Simulation summary

* Pb2CdSe2Te [Immm, No. 71], (010) surface plane, film thickness 9.1 Å: DFT (r2SCAN) nearest-neighbor distance averaged over all atoms 2.937 Å, slab thickness d between the centres of the outermost atoms 6.198 Å, closest atom–atom distance 2.892 Å
* TaW3Mo8 [Immm, No. 71], (001) surface plane, film thickness 9.4 Å: DFT (r2SCAN) surface formation energy 3.60 J m-2
* NdCo2As2 [I4/mmm, No. 139], (101) surface plane, film thickness 3.7 Å: DFT-PBEsol nearest-neighbor distance averaged over all atoms 2.377 Å, slab thickness d between the centres of the outermost atoms 2.797 Å, closest atom–atom distance 2.268 Å
* rock-salt NbC, La incorporated on the Nb sublattice, substitution level 1/27: r²SCAN+rVV10 DOS within ~0.4 eV of EF 0.353 states/eV per atom
* NbMoS2Se2 [Pm, No. 6], As incorporated on the Se sublattice (site 4 of 4), substitution level 1/8: v2-sregTM DOS within ~0.4 eV of EF 0.403 states/eV per atom
* 2H-YCuO2, Ir incorporated on the Cu sublattice, doped with 25% iridium: r²SCAN+rVV10 (remark: doubtful: the moment doesn't fit the electron count, so bands are partly filled on this k-mesh) total spin moment ms of the cell 1.156 μB, largest local spin magnetic moment μ_spin 0.980 μB
* CaIrFeGe2 [I-4m2], Ba substituting for Ca, 1 in 5: PBEsol+DMFT largest persistent d-electron local moment in the paramagnet 1.374 μB, largest unscreened (instantaneous) d-shell local moment 2.120 μB
* Rh2AgZn3 [Cmmm, No. 65], neutral vacant Ag site, 24-atom supercell: DFT (r2SCAN) mean outward NN displacement Δr around the defect -0.058 Å, maximum change in position of a host atom 0.245 Å